| Compound | Space group | System | Functional | Result |
|---|---|---|---|---|
| hexagonal V2InC | P6_3/mmc | - | DFT-r2SCAN | cell volume per atom 13.3 Å^3/atom |
| TaNbAl6 | P4/mmm | 1 + 1 superlattice | DFT-r2SCAN | volumetric mass density 5.761 g/cm³; mean nearest-neighbour (NN) spacing 2.712 Å; lattice parameter along the a axis 3.835 Å; length of lattice vector c 8.541 Å; avg. distance from Ta to its 12 NNs 2.813 Å; avg. distance from Nb to its 12 NNs 2.821 Å |
| Ti2Co3Ir3 | R-3m | 2 + 2 superlattice | DFT-r2SCAN | heat of formation -0.46 eV per atom |
| MgRuZn | Amm2 | - | PET-OMat-S (machine-learned potential) | cell volume per atom 15.1 Å^3/atom |
| orthorhombic Y2CrFeIn | Pmmm | (1+1) SL | DFT-HSE06 | heat of formation 0.44 eV per atom |
| orthorhombic ZrPtSi2 | Cmcm | - | DFT-PBEsol | theoretical electronic band gap 0.00 eV |
| orthorhombic SnGeO4 | Cmmm | - | DFT-r2SCAN | E_onset (α = 10 μm⁻¹) 4.282 eV; power reflection coefficient at 589 nm 12.00 %; refractive index at 589 nm 2.060; absorption index k at 589 nm 0.001; refractive index at 193 nm 2.269; absorption index k at 193 nm 0.409 |
| CaBiSbO4 | C2/m | 2 + 2 superlattice | DFT-PBEsol | cell volume per atom 16.5 Å^3/atom |